DFT results

Within transition-state theory on r²SCAN+rVV10, the reaction Ga-O-H* + AlMe3 → Ga-O-AlMe2* + CH4 (next cycle's ligand exchange; following O-H* + GaMe3 → O-GaMe2* + CH4 and then O-GaMe2* + H2O → O-GaMe(OH)* + CH4 and then O-GaMe(OH)* + H2O → O-Ga(OH)2* + CH4; the grafted Ga is bonded to one O and one OH of the surface) on α-cristobalite SiO$_{2}$(101) surface with 4.9 single silanol groups/nm² (1.63 nm² cell) (remark: this method missed its lab check on barriers; the starting surface has a lower form) is found to have a log10 of the rate constant of crossing the barrier in s⁻¹ (from the adsorbed state, 100 °C) of 3.7, a log10 of the rate constant of crossing the barrier in s⁻¹ (from the adsorbed state, 200 °C) of 5.7, a log10 of the rate constant of crossing the barrier in s⁻¹ (from the adsorbed state, 300 °C) of 7.0 and a log10 of the rate constant of crossing the barrier in s⁻¹ (from the adsorbed state, 400 °C) of 7.9.